Simulation summary

Q: What does hybrid DFT (HSE06) give for YCuMnGe₂ [I4̄m2, tetragonal] (+1.5% uniaxial strain along [110])?
A: The frequency of the lowest Γ-point optical mode (negative values denote imaginary frequencies) is 85.69 cm-1.

Q: What does DFT (PBEsol) give for Ba₂TiSnSe₆ [Fm3̄m, cubic]?
A: The frequency of the lowest Γ-point optical mode (negative values denote imaginary frequencies) is -89.32 cm-1.